Simulation summary

Task: estimate the PBEsol result for Nb₄Mo₂Co₇ in R3m.
Answer: ΔEf -0.17 eV atom⁻¹

Task: estimate the SevenNet-l3i5 (machine-learned potential) result for BaZrAs2 in P63/mmc.
Answer: ΔEf -1.10 eV atom⁻¹

Task: estimate the PBEsol result for Y₂Cu₂Se in P6̄m2.
Answer: ΔEf -0.85 eV atom⁻¹

Task: estimate the PET-OMat-S (machine-learned potential) result for Cs₂ThI₆ in Fm3̄m.
Answer: ΔEf -1.58 eV atom⁻¹

Q: What does PBEsol give for TaIr2 in Fd-3m?
A: The ΔEf is -0.21 eV atom⁻¹.

Task: estimate the MS-B86bl result for Ir₆ZnAl₅ in Cmmm (remark: doubtful: it includes the strain energy of another functional's geometry).
Answer: ΔEf -0.89 eV atom⁻¹

Q: What does r²SCAN give for VFe₆Ni₇ in P4/mmm (remark: doubtful: it includes the strain energy of another functional's geometry)?
A: The ΔEf is -0.10 eV atom⁻¹.

Q: What does PBEsol give for SnRhF₆ in R3̄?
A: The ΔEf is -1.90 eV atom⁻¹.

Task: estimate the PBEsol result for Tl₂SiS₃ in C2/m.
Answer: ΔEf -0.57 eV atom⁻¹

Q: What does HSE06 give for PbZn4S5 in I4/mmm (remark: doubtful: it includes the strain energy of another functional's geometry)?
A: The ΔEf is -0.49 eV atom⁻¹.

Task: estimate the r²SCAN+D3(BJ) result for Ti₃S₄Te₂ in P3̄m1.
Answer: ΔEf -1.33 eV atom⁻¹

Q: What does HSE06 give for Ti₅Nb₄Al in P4/mmm (remark: doubtful: it relaxed to a cell whose proportions differ from the given one's by over 8%)?
A: The ΔEf is 0.00 eV atom⁻¹.

Task: estimate the LDA result for C₁₂H₈Br₂AgN₄ in P1̄ (remark: doubtful: it includes the strain energy of another functional's geometry).
Answer: ΔEf 0.01 eV atom⁻¹

Q: What does vdW-DF3-opt1 give for Sn2GeSe6 in P-3m1?
A: The ΔEf is -0.25 eV atom⁻¹.

Task: estimate the HSE06 result for Pd₂Al₃ in P6₃/mmc.
Answer: ΔEf -0.68 eV atom⁻¹

Task: estimate the PBEsol result for VCr₂Mn₃ in P4/mmm.
Answer: ΔEf -0.08 eV atom⁻¹